{"formula": "Al2O6RuSc", "sg": "R3", "xc": "HSEsol", "magnetic moment [μB/atom]": 0.1}
{"formula": "Al4As5In2P", "sg": "P3m1", "xc": "PET-OMat-S (machine-learned potential)", "remark": "without LO-TO splitting", "highest zone-center phonon [cm-1]": 356}
{"formula": "Ga2SeTe2", "case": "2D form, in the Sb2SeTe2 lattice", "xc": "r2SCAN meta-GGA", "remark": "doubtful", "density of states within about 0.2 eV of the Fermi level [states/eV per atom]": 0.491}
{"formula": "In3NaP4Sr", "sg": "P-43m", "xc": "MACE-MPA-0+D3(BJ) (machine-learned potential)", "bulk modulus [GPa]": 53}
{"formula": "ClILi6O2", "sg": "P4/mmm", "xc": "WC", "calculated smallest direct gap [eV]": 4.250}
{"formula": "Ge2STe", "sg": "Pm", "case": "+2% biaxial strain in the (001) plane, other dimensions held", "xc": "MACE-MPA-0 (machine-learned potential)", "energy relative to the unstrained cell [meV/atom]": 5.231, "mean in-plane stress, positive in tension [GPa]": 1.504}
{"formula": "MgGeN2", "sg": "P3m1", "xc": "PET-OMat-S (machine-learned potential)", "elastic constant C44 [GPa]": 57.48}
{"formula": "GeNbSi2Ti2", "sg": "P2/m", "case": "(001)-plane biaxial strain: +1.5%", "xc": "DFT (PBEsol)", "calculated band gap [eV]": 0.0}
{"formula": "Ba2LaO6Sb", "sg": "R-3", "xc": "r2SCAN meta-GGA", "lattice constant a [Å]": 6.136, "lattice constant c [Å]": 14.85, "density [g/cm³]": 6.498, "mean distance to the nearest neighbour [Å]": 2.192, "shortest distance from La to its first shell of neighbours [Å]": 2.362, "longest distance from La to its first shell of neighbours [Å]": 2.362}
{"formula": "Nb2Se5", "sg": "Pbam", "xc": "DFT (PBEsol)", "formation energy [eV/atom]": -0.4}
{"formula": "AuRb", "sg": "Pm-3m", "case": "+2.25% biaxial strain in (001), no Poisson relaxation", "xc": "DFT (PBE)", "static dielectric constant": 11}
{"formula": "MgO2Sn", "sg": "Imma", "case": "ε_[010] = -2.4%, uniaxial", "xc": "PET-OMAD-S+D3(BJ) (machine-learned potential)", "energy relative to the unstrained cell [meV/atom]": 5.855, "uniaxial stress, positive in tension [GPa]": -5.042}
{"formula": "GeSn3", "sg": "P2/m", "xc": "PET-OMAD-S (machine-learned potential)", "volume [Å³/atom]": 32}
{"formula": "Mn2Sb2Te5", "sg": "P-3m1", "case": "strained +1.5% in shear between [1-100] and [0001]", "xc": "r2SCAN meta-GGA", "magnetic moment [μB/atom]": 1.1}
{"formula": "AsIn2P", "sg": "P2_1/m", "xc": "PET-MAD-S 1.6 (machine-learned potential)", "shear modulus (Hill average) [GPa]": 27.58, "Young's modulus (Hill average) [GPa]": 70.75, "Poisson's ratio (Hill average)": 0.283, "Vickers hardness (empirical estimate) [GPa]": 4.165, "longitudinal speed of sound in a polycrystal [km/s]": 4.223, "transverse speed of sound in a polycrystal [km/s]": 2.324}
{"formula": "MnCoPdNi", "sg": "Pmm2", "case": "+2.25% biaxial strain in the (100) plane", "xc": "MACE-MPA-0 (machine-learned potential)", "volume [Å³/atom]": 13}